Computed values

| Formula | Symmetry | System | Method | Result |
|---|---|---|---|---|
| Pb4Cd2S3Se3 | C2/m | - | DFT (r2SCAN) | a 7.285 Å; b lattice parameter 12.54 Å; cell length c 7.285 Å; volumetric mass density 7.409 g/cc; mean NN distance 2.838 Å; interaxial angle β in the conventional cell 110.9 degrees |
| TiWPt₂Si₄ | P2/m | - | DFT (r2SCAN) | a 4.940 Å; b lattice parameter 3.402 Å; cell length c 7.044 Å; volumetric mass density 10.30 g/cc; mean NN distance 2.501 Å; mean Pt–neighbor distance (6 nearest neighbors) 2.506 Å |
| WCr₂PtN | P4/mmm | - | DFT (PBEsol) | a 3.856 Å; cell length c 4.005 Å |
| Tl6SI4 | P4/mnc | Te substituting for I, 1 in 16 | DFT (r2SCAN) | a 9.298 Å; cell length c 9.791 Å; mean dopant-site bond length (CN = 6) 3.365 Å; ΔV/V (per-atom volumes) -0.858 % |
| TiZn₂Al₅ | P1̄ | - | DFT (r2SCAN) | a 3.860 Å; b lattice parameter 3.899 Å; cell length c 8.680 Å; volumetric mass density 4.108 g/cc; mean NN distance 2.629 Å; mean Ti–neighbor distance (12 nearest neighbors) 2.800 Å |
| La₄Ge₂As | I4̄2d | Si substitutional on As, sublattice concentration 1/4 | DFT (r2SCAN) | a 9.355 Å; cell length c 9.335 Å; mean dopant-site bond length (CN = 8) 3.233 Å; ΔV/V (per-atom volumes) 0.360 % |
| pyrite platinum pernitride | - | Be substitutional on Pt, sublattice concentration 1/8 | DFT (r2SCAN) | a 4.804 Å; mean dopant-site bond length (CN = 6) 2.026 Å; ΔV/V (per-atom volumes) -1.534 % |
| SrLaAg₁₀ | Pmmm | Au substitutional on Ag (site 2 of 5), sublattice concentration 1/20 | DFT (r2SCAN) | a 4.614 Å; b lattice parameter 5.655 Å; cell length c 9.848 Å; mean dopant-site bond length (CN = 8) 2.856 Å; ΔV/V (per-atom volumes) -0.052 % |
| MnAu₂Ga | Pmmm | - | DFT (r2SCAN) | a 3.561 Å; b lattice parameter 4.267 Å; cell length c 4.350 Å |
| scandium thiophosphate | - | 2D sheet | hybrid DFT (HSE06) | a 6.237 Å; b lattice parameter 6.530 Å; thickness t measured between outermost atomic centres 4.870 Å |
| Ba2LaTaO6 | C2/m | P substituting for O (4-fold site), 1 in 24 | DFT (r2SCAN) | a 10.64 Å; b lattice parameter 6.214 Å; cell length c 6.241 Å; ⟨d_NN⟩ at the dopant site 2.502 Å; ΔV/V (per-atom volumes) 2.131 % |
| CsAuZnSe2 | Cmme | Al substituting for Zn, 25% Al | DFT (r2SCAN) | a 6.302 Å; b lattice parameter 13.70 Å; cell length c 6.813 Å; mean dopant-site bond length (CN = 4) 2.425 Å; ΔV/V (per-atom volumes) 0.454 % |
| PdNiAu₂Sn₄ | P2/m | Al substitutional on Sn (6-fold site), sublattice concentration 1/16 | DFT (r2SCAN) | a 5.468 Å; b lattice parameter 4.118 Å; cell length c 7.184 Å; mean dopant-site bond length (CN = 6) 2.639 Å; ΔV/V (per-atom volumes) -1.184 % |
| zinc germanium arsenide | P4̄m2 | - | DFT (r2SCAN) | a 3.981 Å; cell length c 5.686 Å |
| PdNiSn | - | (010) slab, roughly 9 angstroms thick, using the ordered phase's crystallographic axes | DFT (PBEsol) | a 3.912 Å; b lattice parameter 6.321 Å; mean NN distance 2.562 Å; thickness t measured between outermost atomic centres 7.724 Å |
| CoPt₂Al | P4/mmm | Pb substitutional on Al, sublattice concentration 1/8 | DFT (r2SCAN) | a 3.948 Å; cell length c 3.640 Å; mean dopant-site bond length (CN = 12) 2.802 Å; ΔV/V (per-atom volumes) 2.566 % |